When an I atom (bonded to 3 Co of the surface; one of 4 alike) of reacted SiI4 (split into Si (on Co) and 4 × I (on Co)) on bare Co(0001) surface (adsorbed at an areal density of 1.19/nm²) is calculated with r2SCAN ΔSCF on r2SCAN+rVV10 geometries (remark: not checked against measurements; other products may be lower), the core-level I 3d5/2 binding-energy shift (relative to I bonded to Si in gaseous SiI4, after adding the adsorbate-free surface's work function) is -2.02 eV, the initial-state part of the I 3d5/2 shift (relative to I bonded to Si in gaseous SiI4, after adding the adsorbate-free surface's work function) is 0.57 eV and the final-state (screening) part of the I 3d5/2 shift (relative to I bonded to Si in gaseous SiI4, after adding the adsorbate-free surface's work function) is -2.59 eV.